Calculated properties

Ta5GeB2 in I4/mcm
functional: r2SCAN meta-GGA
E_form: -0.66 eV/atom

weberite-type La3NbO7 in Pnma
functional: HSE06 hybrid DFT
E_form: -3.42 eV/atom

Ag2Mg2TeO6 in C2/m
functional: r2SCAN meta-GGA
E_form: -1.59 eV/atom

Ni4Sn in Imma
functional: r2SCAN meta-GGA
E_form: -0.04 eV/atom

YSb3Te6 in P2_1/m
functional: r²SCAN+rVV10
E_form: -0.48 eV/atom

TiMo7 in Im-3m
functional: r2SCAN meta-GGA
E_form: -0.09 eV/atom

K3InSb2 in Ibam
functional: r2SCAN meta-GGA
E_form: -0.59 eV/atom

Magnéli phase V9O17
functional: r²SCAN+U
E_form: -2.48 eV/atom

FeB-type hafnium monosilicide
functional: r²SCAN+rVV10
E_form: -0.88 eV/atom
lab value: formation enthalpy = -34 kcal/mol (298 K, listed as formation energy)

CaCuSn in P63/mmc
functional: r2SCAN meta-GGA
E_form: -0.44 eV/atom

KSbS2 in P2_1/c
functional: r²SCAN+rVV10
E_form: -0.83 eV/atom

Ta6Fe16Si7 in Fm-3m
functional: DFT (PBEsol)
E_form: -0.55 eV/atom

Mn3Pt34O40 in I4/mmm
functional: r²SCAN+U
E_form: -0.03 eV/atom

Gd2S3-type Sc2O3 in Pnma
functional: r2SCAN meta-GGA
E_form: -3.71 eV/atom
lab value: Sc2O3 (cubic, Ia-3): formation enthalpy = -1908 kJ/mol (298 K)

K2PtSe2 in Immm
functional: r²SCAN+rVV10
E_form: -1.06 eV/atom

CuHg2GaTe4 in I-42m
functional: r²SCAN+rVV10
E_form: -0.23 eV/atom